DFT results

- Al$_2$AsCa$_4$Ge$_2$P (Pm), using the Sr$_4$Al$_2$Ge$_2$AsP cell parameters: PBEsol median photon energy of the optical transitions 2.156 eV
- Bi$_4$Ge$_3$O$_{12}$ (I4/mmm), uniaxial strain ε = +4.5% along [110]: rev-vdW-DF2 median photon energy of the optical transitions 6.022 eV, energy relative to the unstrained structure 14.53 meV atom⁻¹, uniaxial tensile stress (negative in compression) 8.461 GPa
- Ca$_2$CdSe$_4$Zn (Fmm2): BEEF-vdW median photon energy of the optical transitions 4.977 eV
- MoO$_6$Sr$_3$ (C2/m): mBEEF median photon energy of the optical transitions 7.869 eV
- Hf$_2$O$_6$PbSr (Imm2): PBE0 median photon energy of the optical transitions 9.251 eV
- LaLu$_2$O$_7$Ta (Cmcm), biaxially strained by +1.5% in the (001) plane, cell otherwise fixed: r2SCAN median photon energy of the optical transitions 8.968 eV, energy relative to the unstrained structure 6.331 meV atom⁻¹, mean in-plane stress σ$_∥$ (positive = tensile) 5.619 GPa
- AuBi$_2$CuO$_2$S$_2$ (P$\bar{4}$m2): G0W0+BSE median photon energy of the optical transitions 4.055 eV
- MgPb$_3$S$_2$SeTe (I4mm), uniaxial strain ε = +0.8% along [110]: r2SCAN median photon energy of the optical transitions 3.277 eV, energy relative to the unstrained structure 0.319 meV atom⁻¹, uniaxial tensile stress (negative in compression) 0.472 GPa
- BiRhSe (P2$_1$3): mTASK median photon energy of the optical transitions 2.424 eV
- BaLi$_2$O$_4$Si (I$\bar{4}$2m): G0W0+BSE median photon energy of the optical transitions 10.75 eV
- CSe (Pnma), pressurized to 0.5 GPa: SCAN0 (remark: doubtful: the result may owe much to the strain of another method's geometry) median photon energy of the optical transitions 7.170 eV
- Bi$_2$Ca$_5$O$_2$ (P4/mmm), +3.6% equibiaxial strain in (001): PBEsol median photon energy of the optical transitions 3.401 eV, energy relative to the unstrained structure 22.06 meV atom⁻¹, mean in-plane stress σ$_∥$ (positive = tensile) 4.037 GPa